Simulation summary

## double perovskite MgBa2TeO6
DFT (r2SCAN) results
Ba root mean square displacement (1D RMSD) at 298 K: 0.070 Å
Mg root mean square displacement (1D RMSD) at 298 K: 0.077 Å
Te root mean square displacement (1D RMSD) at 298 K: 0.051 Å
O root mean square displacement (1D RMSD) at 298 K: 0.081 Å